H/Si(110) (H-capped everywhere but the reacting site), band of the umbrella of SiH3 bonded to Ge (one mode per cell) at the reacting site before the step SiH3* → SiH* + H2(g) (at two bonded surface atoms (Ge-SiH3 and Ge-H)), 1.3 nm² per periodic cell | r²SCAN+rVV10 (remark: not checked against measurements; this method's intensities are noisy on Si and Ge, and weak ones by twofold or more) | infrared intensity (per cell, field normal to the surface): 110 km/mol
amorphous InGaZnO4 (cooled at 3 K/ps), O atom (bonded to 3 In and 1 Zn; 2.60 Å from the defect) at interstitial H (charge -1; as H on metal; nearest metals Zn at 1.7 Å, Zn at 1.9 Å, In at 2.2 Å, Ga at 2.7 Å and Ga at 3.1 Å) | r²SCAN (remark: not checked against measurements; a learned potential made the glass; usually not the lowest form at this charge; includes a lasting rearrangement of the glass; without the cell's charged background, about 0.2 eV higher per unit of positive charge; with the core hole its sign may differ) | initial-state O 1s binding-energy shift (relative to its element's mean in the defect-free film): 0.39 eV | initial-state O 1s binding-energy shift (relative to the same atom without the defect): -0.16 eV
the reaction N(CH3)3* → CH3N(CH2)CH3* + H* on Pt(111) | optB88-vdW//rev-vdW-DF2 (remark: not checked against measurements) | reaction energy (each species adsorbed separately): -0.05 eV
diffusion of the Mo self-interstitial in bulk C11b MoSi2 | r²SCAN (remark: not checked against measurements) | migration barrier: 1.38 eV
alpha-Al2O3 in R-3c, No. 167, In at the Al position, charge +1, spin 1/2, about C1 symmetry, nucleus: Al with 6 O at 1.82 to 2.00 Å, 1.86 Å from the atom with the most spin | PBEsol on HSE06 geometries | quadrupole coupling eQVzz/h of ²⁷Al: -3.20 MHz | net spin on the atom (in its Voronoi cell): -0.004 electrons
polar orthorhombic (Pca21) ZrO2, (001) film at -1% biaxial strain | r²SCAN+rVV10 | volume per cation site: 33.44 Å³ | mean polar displacement of the anions from their fluorite sites: 0.297 Å | mean in-plane stress (positive if tensile): -4.8 GPa
an O vacancy near the interface of monoclinic HfO2(001) on amorphous SiO2, 0.5 Å into the monoclinic HfO2 from interface 2, at a site bonded to 2 Hf + 1 Si | HISS (remark: one site in one model; shallow levels aren't counted; includes a wider rearrangement of the stack) | stable charge with the Fermi level at the VBM of monoclinic HfO2: 2 e | stable charge with the Fermi level at the CBM of monoclinic HfO2: -2 e
Ru atom added to borophosphosilicate glass (3 B : 2 P : 14 Si), charge q = +1, EF − E_VBM = Eg/2, mean of the per-cell minimum-energy sites | r²SCAN (remark: not checked against measurements; the glass is a bond-switching model) | solution energy (against bulk Ru): 3.98 eV | solution energy (against a free Ru atom): -2.29 eV
the reaction Mo(C6H6)2* → Mo(cyclo[CCHCHCHCHCH])(C6H6)* + H* on Mo(110) precovered with 11.4 O per nm², 1.75 nm² cell | optB88-vdW//rev-vdW-DF2 (remark: the same calculation in rev-vdW-DF2 missed its lab check on clean surfaces' barriers; includes a transfer of charge that depends on the cell, and is probably overstated; the layer has a lower arrangement that the search missed; the barrier may be too high, as the path starts above the reactants' lowest state; the layer rearranges into a higher form than its reference, and a lower one may exist) | activation barrier from the adsorbed reactant: 1.41 eV
perovskite SrTiO3 with 1 Ti replaced by Sc and 1 O by F in a supercell of 4 formula units, lowest-energy config. found, stress = 0, SG P1, pseudocubic a ≤ b ≤ c | PBEsol (remark: the same calculation in PBEsol on the r2SCAN+rVV10 structure missed its lab check) | optical permittivity along a: 5.50 | optical permittivity along b: 5.00 | optical permittivity along c: 5.43
Ti-substituted ZrO2 (monoclinic, P21/c) with a Ti cation fraction of 6.25%, epitaxially strained to the (111) plane of the polar phase at +2% biaxial strain, in its own lowest-energy orientation, single Zr30Ti2O64 SQS | r²SCAN+rVV10 | mean Bader charge of Ti: 2.35 e | mean Bader charge of Zr: 2.68 e | mean Bader charge of O: -1.33 e
amorphous In-Ga-Zn-O (In:Ga:Zn = 4:2:3), O atom (neighbours Ga at 1.82 Å (which has 4 O), Ga at 1.85 Å (4 O), In at 2.07 Å (5 O); 2.33 Å from the defect) at an O vacancy (charge +2; the missing O was bonded to 2 In, 1 Ga and 1 Zn; nearest metals Ga at 2.0 Å, In at 2.1 Å, In at 2.5 Å, Zn at 2.6 Å and Zn at 3.2 Å) | HSE06 ΔSCF on r²SCAN geometries (remark: not checked against measurements; a learned potential made the glass; without the cell's charged background, about 0.2 eV higher per unit of positive charge) | core-level O 1s binding-energy shift (relative to its element's mean in the defect-free film): 0.59 eV
a Si dangling bond (backed by two O and one Si) near the interface of SiO2 on Si(111), 1.4 Å into the amorphous SiO2 from interface 1, total charge 0, reaction: Si• + H2 → Si-H + H | LC-ωPBE (remark: one path at one site in one model; the released atom ends up bonded, not free; an end point may not be fully relaxed; more than one step, with one saddle converged; the same calculation in HSE06 missed its lab check) | energy of the transition state relative to the neutral dangling bond alone and H2 in the gas: 0.89 eV
a-InZnO (In:Zn = 1:1), In atom (bonded to 5 O at 2.02 to 2.18 Å), melt-quench model no. 1, without defects | LAK on r²SCAN geometries (remark: such values missed their lab check, which had only other elements; a learned potential made the glass) | quadrupole coupling C_Q of ¹¹⁵In: 145 MHz
Mo(CO)6* → Mo(CO)5* + CO* on Si-terminated Mo3Si(110) | rev-vdW-DF2 (remark: this method missed its lab check) | activation barrier from the adsorbed reactant: 0.71 eV | energy of the transition state relative to the gas-phase reactant: 0.32 eV
wurtzite Al0.67Sc0.33N carrying Be on the cation sublattice at 2.08% site occupancy and O on the anion sublattice at 2.08% site occupancy, zero pressure, single Al31Sc16BeN47O SQS realization, uniform (no nucleation or domain walls) switching through the layered hexagonal structure | r²SCAN+rVV10 (remark: not checked against measurements) | switching barrier: 87.0 meV per formula unit | energy of the reversed state relative to the start, with the dopants left in place: 1.2 meV per formula unit | spontaneous polarization (half the charge switched along c): 109.9 μC/cm²
cadmium–indium neutral-atom pair in isolation, lowest-lying state found, classical elastic scattering, repulsive part of the interaction, In initially at rest, vs. Cd lab kinetic energy | scalar-relativistic r²SCAN (remark: not checked against measurements) | nuclear stopping cross section (at 198 eV): 538 eV Å² | nuclear stopping cross section (at 594 eV): 1050 eV Å² | nuclear stopping cross section (at 1979 eV): 1950 eV Å² | nuclear stopping cross section (at 5937 eV): 3200 eV Å²
wurtzite GaN doped with 33.3% Gd on the cation sites, (0001) film, -2% biaxial strain, one Ga32Gd16N48 SQS, single-domain | r²SCAN+rVV10 (remark: not checked against measurements) | elastic constant C11: 225 GPa | elastic constant C12: 125 GPa | elastic constant C13: 124 GPa | elastic constant C33: 253 GPa | elastic constant C44: 43 GPa
regular Al-O bond near the interface of Al2O3 on Al0.25Ga0.75N(0001), 1.6 Å into the amorphous Al2O3 from interface 1, the Ga face, (0001), of Al0.25Ga0.75N against Al2O3, total charge 0, reaction: among the atoms of Al-O + H2O, a step that breaks Ga-O, O-Al, O-Al, Al-O and O-H and forms Ga-O, Al-O, O-H, O-Al, Al-O, Al-O and Al-O | HISS (remark: one path at one site in one model; a more direct path may be much lower; not checked against measurements) | energy of the transition state relative to the neutral site alone and H2O in the gas: 2.08 eV
Nb in Im-3m, No. 229, exchange of a solute Fe atom with a neighboring Nb vacancy, jump distance 2.86 Å, fractional displacement (0.5, 0.5, 0.5) | r²SCAN (remark: not checked against measurements) | energy barrier: 0.95 eV
gaseous Ni(CO)2(PH3), name: dicarbonyl(phosphine)nickel | r²SCAN-D4//ωB97X-D3(BJ) (remark: not checked against measurements) | adiabatic electron affinity: 0.90 eV | anion vertical detachment energy: 0.92 eV
β-Si3N4(0001) with 6.0 NH2 and 6.0 NH per nm², etch step (*N)2(*NH)GeF + HF(g) + H2O(g) → (*N)2GeF2···*NH2 + H2O(g) (HF adding across the Ge-N back bond (to *NH), with H2O as the proton's relay; Ge in place of the reacting Si atom), 1.50 nm² cell | r²SCAN+rVV10 | calculated gap of the thin slab with its surface states (before the step): 3.91 eV | calculated gap of the thin slab with its surface states (at the transition state): 4.29 eV | calculated gap of the thin slab with its surface states (after the step, with any gaseous product gone): 3.87 eV
TiAlN2 in I41/amd, No. 141, O in an interstitial position, most stable site, O takes a site of N and pushes that atom out, O next to 2 Al and 3 Ti and 1 N, host N displaced off the lattice sites, O taken from H2O with release of H2 | PBEsol on rescaled r²SCAN geometries (remark: not checked against measurements) | solution energy (without zero-point energy): 3.18 eV | solution energy (with zero-point energy from r2SCAN): 2.97 eV
Ni2Al3 in P-3m1, No. 164, Ni-rich by 0.2 at.% | PBEsol + dilute-defect thermodynamics (remark: the same calculation in r2SCAN missed its lab check on diffusion in compounds) | effective activation energy at 300 °C of diffusion by the Al vacancy, formation plus migration (along c): 3.54 eV | effective activation energy at 300 °C of diffusion by the Ni vacancy, formation plus migration (along c): 3.86 eV